DFT results

crystal, case, functional, remark, log10 of the forward rate constant in s⁻¹ (200 °C), log10 of the forward rate constant in s⁻¹ (300 °C), log10 of the forward rate constant in s⁻¹ (400 °C), "log10 of the backward rate constant in s⁻¹ (300 °C, per site at unit coverages)"
the reaction Al(Me-amd)* → Al* + Me-amd* on Ru(10-11), "Me-amd: N,N'-dimethylacetamidinate", harmonic transition-state theory on r2SCAN+rVV10//rev-vdW-DF2, the same calculation in rev-vdW-DF2 missed its lab check on barriers, 4.8, 6.4, 7.5, 4.4
SiFI₂* dissociation to SiI₂* and F* on C54-phase TiSi₂(131) with mixed Si/Ti termination (indexed with a < b < c), -, harmonic transition-state theory on RPBE//rev-vdW-DF2, "the barrier may be far too high, as the path may not begin at the reactant's lowest pose; further bonds break past the saddle", 8.5, 9.2, 9.7, 6.9